{"formula": "SrSnF4 (strontium tin fluoride)", "sg": "No. 123", "xc": "r2SCAN", "avg. Bader charge (Sr) [e]": 1.72, "avg. Bader charge (Sn) [e]": 1.67, "avg. Bader charge (F) [e]": -0.85}
{"formula": "Y6CP2", "sg": "P21/c", "xc": "r2SCAN", "avg. Bader charge (Y) [e]": 1.14, "avg. Bader charge (C) [e]": -2.39, "avg. Bader charge (P) [e]": -2.22}
{"formula": "TiPdAuGa", "sg": "F-43m", "xc": "r2SCAN", "avg. Bader charge (Ti) [e]": 1.53, "avg. Bader charge (Pd) [e]": -0.82, "avg. Bader charge (Au) [e]": -1.11, "avg. Bader charge (Ga) [e]": 0.40}
{"formula": "Mg-Ag-In compound MgAgIn", "sg": "No. 107", "xc": "r2SCAN", "avg. Bader charge (Mg) [e]": 1.53, "avg. Bader charge (Ag) [e]": -0.92, "avg. Bader charge (In) [e]": -0.60}
{"formula": "ordered Ba1.5Ca0.5Sn", "sg": "No. 72", "xc": "r2SCAN", "avg. Bader charge (Ba) [e]": 1.13, "avg. Bader charge (Ca) [e]": 1.29, "avg. Bader charge (Sn) [e]": -2.34}
{"formula": "Y-Th-Pt compound YThPt6", "sg": "No. 123", "xc": "r2SCAN", "avg. Bader charge (Y) [e]": 1.82, "avg. Bader charge (Th) [e]": 1.97, "avg. Bader charge (Pt) [e]": -0.63}
{"formula": "CoSn(SO4)2", "sg": "No. 2", "xc": "r2SCAN+U", "avg. Bader charge (Co) [e]": 1.53, "avg. Bader charge (Sn) [e]": 1.64, "avg. Bader charge (S) [e]": 4.08, "avg. Bader charge (O) [e]": -1.42}
{"formula": "ZrSeS2", "sg": "No. 11", "xc": "r2SCAN+rVV10", "avg. Bader charge (Zr) [e]": 2.04, "avg. Bader charge (Se) [e]": -1.03, "avg. Bader charge (S) [e]": -0.51}
{"formula": "Ca-Ir-In compound CaIrIn5", "sg": "No. 123", "xc": "r2SCAN", "avg. Bader charge (Ca) [e]": 1.29, "avg. Bader charge (Ir) [e]": -1.37, "avg. Bader charge (In) [e]": 0.02}
{"formula": "Bi2PdIrO8 (bismuth palladium iridium oxide)", "sg": "No. 10", "xc": "r2SCAN", "avg. Bader charge (Bi) [e]": 2.22, "avg. Bader charge (Pd) [e]": 1.43, "avg. Bader charge (Ir) [e]": 2.05, "avg. Bader charge (O) [e]": -0.99}
{"formula": "Y2Ru5SnB2 (yttrium ruthenium tin boride)", "sg": "No. 127", "xc": "r2SCAN", "avg. Bader charge (Y) [e]": 1.64, "avg. Bader charge (Ru) [e]": -0.56, "avg. Bader charge (Sn) [e]": 0.24, "avg. Bader charge (B) [e]": -0.37}
{"formula": "Sc6TiS8 (scandium titanium sulfide)", "sg": "No. 225", "xc": "r2SCAN", "avg. Bader charge (Sc) [e]": 1.71, "avg. Bader charge (Ti) [e]": 1.50, "avg. Bader charge (S) [e]": -1.47}